## gas-phase ion-pair formation e⁻ + tBuCOOH → (CH3)2CC(O)OH⁺ (rearranged) + CH3⁻ + e⁻, parent molecule: pivalic acid
CCSD(T)//ωB97X-D3(BJ) results
remark: not checked against measurements
thermodynamic threshold energy at 0 K: 10.42 eV

## gas-phase ion-pair formation e⁻ + AlH3(PMe3) → AlH2(PMe3)⁺ + H⁻ + e⁻
CCSD(T)//ωB97X-D3(BJ) results
remark: not checked against measurements
thermodynamic threshold energy at 0 K: 8.14 eV

## dissociative attachment process e + ZrClBr → Cl⁻ + ZrBr in the gas phase
PBE0-D3(BJ)//ωB97X-D3(BJ) results
remark: not checked against measurements; a ground state's spin is unsure
thermodynamic threshold energy at 0 K: 1.73 eV

## the gas-phase ion-pair formation e⁻ + CF3CHFCHF2 → CHF2CHCF3⁺ (rearranged) + F⁻ + e⁻, parent molecule: 1,1,1,2,3,3-hexafluoropropane
CCSD(T)//ωB97X-D3(BJ) results
remark: not checked against measurements
thermodynamic threshold energy at 0 K: 10.47 eV

## gas-phase dissociative electron attachment e⁻ + ZrCl4(SMe2) → ZrCl3(SMe2)⁻ + Cl
ωB97M-V//ωB97X-D3(BJ) results
remark: not checked against measurements; a ground state's spin is unsure
thermodynamic threshold energy at 0 K: 3.74 eV

## polar dissociation of an isolated Ca(OH)2 molecule to Ca(OH)⁺ and OH⁻ by electron impact
ωB97M-V//ωB97X-D3(BJ) results
remark: not checked against measurements
thermodynamic threshold energy at 0 K: 8.35 eV

## electron-induced heterolytic dissociation BCl(OH2) → BCl⁻ + H2O⁺ in the gas phase
B2GP-PLYP-D3(BJ)//ωB97X-D3(BJ) results
remark: not checked against measurements
thermodynamic threshold energy at 0 K: 12.66 eV

## the gas-phase dissociative ionization e⁻ + GaCl(PH3) → Ga(PH3) + Cl⁺ + 2 e⁻
PBE0-D3(BJ)//ωB97X-D3(BJ) results
remark: not checked against measurements
thermodynamic threshold energy at 0 K: 17.56 eV

## gas-phase dissociative ionization e⁻ + C6H5F → Ph⁺ + F + 2 e⁻, parent molecule: fluorobenzene
r²SCAN-D4//ωB97X-D3(BJ) results
thermodynamic threshold energy at 0 K: 13.55 eV

## gas-phase dissociative ionization e⁻ + InF3(NHMe2) → InF2(NHMe2)⁺ + F + 2 e⁻
r²SCAN-D4//ωB97X-D3(BJ) results
remark: not checked against measurements
thermodynamic threshold energy at 0 K: 12.06 eV

## gas-phase dissociative ionization e⁻ + Ru(C2Me2)(CO)3 → Ru(CO)3 + MeC≡CMe⁺ + 2 e⁻, C2Me2: 2-butyne
B2GP-PLYP-D3(BJ)//ωB97X-D3(BJ) results
remark: not checked against measurements
thermodynamic threshold energy at 0 K: 11.37 eV

## dissociative attachment process e + AlCl(SH) → Cl⁻ + Al(SH) in the gas phase
PBE0-D3(BJ)//ωB97X-D3(BJ) results
remark: not checked against measurements
thermodynamic threshold energy at 0 K: -0.10 eV

## gas-phase dissociative electron attachment e⁻ + PCl2(NHMe) → PCl2⁻ + NHMe
r²SCAN-D4//ωB97X-D3(BJ) results
remark: not checked against measurements
thermodynamic threshold energy at 0 K: 1.61 eV

## ion-pair dissociation of gaseous CoF into Co⁺ and F⁻ by electron impact
B2GP-PLYP-D3(BJ)//ωB97X-D3(BJ) results
remark: not checked against measurements; a ground state's spin is unsure
thermodynamic threshold energy at 0 K: 8.33 eV

## the gas-phase dissociative ionization e⁻ + LaHCl2 → LaHCl⁺ + Cl + 2 e⁻
PBE0-D3(BJ)//ωB97X-D3(BJ) results
remark: not checked against measurements
thermodynamic threshold energy at 0 K: 11.06 eV

## gas-phase ion-pair formation e⁻ + ZnH(NEt2) → Zn(NEt2)⁺ + H⁻ + e⁻
CCSD(T)//ωB97X-D3(BJ) results
remark: not checked against measurements
thermodynamic threshold energy at 0 K: 10.05 eV

## dissociative electron ionisation of an isolated TaOI molecule giving neutral TaO, I⁺ and 2 outgoing electrons
PBE0-D3(BJ)//ωB97X-D3(BJ) results
remark: not checked against measurements; includes a large, rough spin-orbit shift; a ground state's spin is unsure
thermodynamic threshold energy at 0 K: 13.52 eV

## gas-phase dissociative electron attachment e⁻ + SnCl3(NEt2) → SnCl3 + NEt2⁻
PBE0-D3(BJ)//ωB97X-D3(BJ) results
remark: not checked against measurements
thermodynamic threshold energy at 0 K: 1.79 eV

## the gas-phase dissociative electron attachment e⁻ + Co(MeCp) → Co + MeCp⁻
PBE0-D3(BJ)//ωB97X-D3(BJ) results
remark: not checked against measurements
thermodynamic threshold energy at 0 K: 1.12 eV

## the gas-phase ion-pair formation e⁻ + SiF3O → SiF3⁺ + O⁻ + e⁻
r²SCAN-D4//ωB97X-D3(BJ) results
remark: not checked against measurements
thermodynamic threshold energy at 0 K: 12.69 eV

## gas-phase dissociative ionization e⁻ + CuCp(C2Me2) → CuCp⁺ + MeC≡CMe + 2 e⁻, C2Me2: 2-butyne
PBE0-D3(BJ)//ωB97X-D3(BJ) results
remark: not checked against measurements
thermodynamic threshold energy at 0 K: 9.19 eV

## gas-phase ion-pair formation e⁻ + MoCpMe(CO) → MoCpMe⁻ + CO⁺ + e⁻
B2GP-PLYP-D3(BJ)//ωB97X-D3(BJ) results
remark: not checked against measurements; a ground state's spin is unsure
thermodynamic threshold energy at 0 K: 15.05 eV

## gas-phase dissociative ionization e⁻ + Ru(allyl)Br(CO) → RuBr(CO) + allyl⁺ + 2 e⁻
PBE0-D3(BJ)//ωB97X-D3(BJ) results
remark: not checked against measurements; a ground state's spin is unsure
thermodynamic threshold energy at 0 K: 11.38 eV

## gas-phase dissociative ionization e⁻ + AcOEt → CH3CH2OCO⁺ + CH3 + 2 e⁻, parent molecule: ethyl acetate
r²SCAN-D4//ωB97X-D3(BJ) results
thermodynamic threshold energy at 0 K: 10.75 eV

## gas-phase dissociative ionization e⁻ + C6H5Cl → C6H4Cl (SMILES Clc1[c]cccc1) + H⁺ + 2 e⁻, parent molecule: chlorobenzene
B2GP-PLYP-D3(BJ)//ωB97X-D3(BJ) results
remark: this method's mean absolute error is over its lab check's limit
thermodynamic threshold energy at 0 K: 18.44 eV

## dissociative electron attachment to gas-phase Y(SH)2 forming SH⁻ and Y(SH)
CCSD(T)//ωB97X-D3(BJ) results
remark: not checked against measurements
thermodynamic threshold energy at 0 K: 1.23 eV

## gas-phase dissociative ionization e⁻ + SiPhCl3 → SiPhCl2 + Cl⁺ + 2 e⁻
ωB97M-V//ωB97X-D3(BJ) results
remark: not checked against measurements
thermodynamic threshold energy at 0 K: 17.81 eV

## e + GeF(OH)2 → F + Ge(OH)2+ + 2e (dissociative ionization, gas phase)
ωB97M-V//ωB97X-D3(BJ) results
remark: not checked against measurements
thermodynamic threshold energy at 0 K: 12.76 eV

## gas-phase dissociative ionization e⁻ + 4-FC6H4NH2 → C6H6N⁺ (SMILES Nc1cc[c]cc1) + F + 2 e⁻, parent molecule: 4-fluoroaniline
B2GP-PLYP-D3(BJ)//ωB97X-D3(BJ) results
remark: this method's mean absolute error is over its lab check's limit
thermodynamic threshold energy at 0 K: 13.05 eV

## the gas-phase ion-pair formation e⁻ + WO(OMe) → WO⁻ + OCH3⁺ (rearranged) + e⁻
CCSD(T)//ωB97X-D3(BJ) results
remark: not checked against measurements
thermodynamic threshold energy at 0 K: 10.54 eV

## the gas-phase dissociative electron attachment e⁻ + SiH(NMe2)3 → SiH(NMe2)2 + NMe2⁻
r²SCAN-D4//ωB97X-D3(BJ) results
remark: not checked against measurements
thermodynamic threshold energy at 0 K: 3.34 eV

## the gas-phase dissociative ionization e⁻ + CH2NH2 → NH2⁺ + CH2 + 2 e⁻, parent molecule: aminomethyl radical
CCSD(T)//ωB97X-D3(BJ) results
remark: not checked against measurements
thermodynamic threshold energy at 0 K: 15.41 eV